Calculated properties

Task: estimate the result of a mean-field microkinetic model on rev-vdW-DF2 (worse than guessing on published processes) for a thermal ALD process for TiSi2 with a Ti(C6H6)2 dose, then a Si3H8 dose, on Si/Ti-terminated C54-TiSi2(131) (cell axes a < b < c) (doses: 10 Pa for 2 s then 100 Pa for 10 s, with 5 s purges) (remark: this model missed its lab check; the model has no sink for the precursor's carbon, so any that stays limits growth; saturation is unsure, as dense layers rebuild the surface; no growth of TiSi2, with solid SiC favoured; that may be false, as this functional puts deposition too far uphill).
Answer: net Si gain per ALD cycle at a substrate temperature of 100 °C 0.00 atoms/nm², net Ti gain per ALD cycle at a substrate temperature of 100 °C 0.00 atoms/nm², net Si gain per ALD cycle at a substrate temperature of 200 °C 0.00 atoms/nm², net Ti gain per ALD cycle at a substrate temperature of 200 °C 0.00 atoms/nm², net Si gain per ALD cycle at a substrate temperature of 300 °C 0.00 atoms/nm² and net Ti gain per ALD cycle at a substrate temperature of 300 °C 0.00 atoms/nm²

Task: estimate the result of a mean-field microkinetic model on rev-vdW-DF2 (worse than guessing on published processes) for thermal ALD of ZrSi2 on Si-terminated ZrSi2(021) (axes c < a < b) from Zr(CH3)2Cp2, then Si2Cl6, then H2 (doses: 10 Pa for 2 s then 100 Pa for 10 s then 100 Pa for 10 s, with 5 s purges) (remark: this model missed its lab check; the model has no sink for the precursor's carbon, so any that stays limits growth; no growth of ZrSi2, with solid C favoured; that may be false, as this functional puts deposition too far uphill).
Answer: net Si gain per ALD cycle at a substrate temperature of 100 °C 0.010 atoms/nm² and net Zr gain per ALD cycle at a substrate temperature of 100 °C 0.00 atoms/nm²

Q: What does a mean-field microkinetic model on optB88-vdW//rev-vdW-DF2 (worse than guessing on published processes) give for thermal ALD of Ti5Si3 on Si/Ti-terminated Ti5Si3(0001) from Ti(N(CH3)2)4, then SiH2I2 (doses: 10 Pa for 2 s then 100 Pa for 10 s, with 5 s purges) (remark: this model missed its lab check; the model has no sink for the precursor's carbon, so any that stays limits growth; no growth of Ti5Si3; that may be false, as this functional puts deposition too far uphill; not yet steady)?
A: The net Si gain per ALD cycle at a substrate temperature of 200 °C is 0.00 atoms/nm² and the net Ti gain per ALD cycle at a substrate temperature of 200 °C is 0.00 atoms/nm².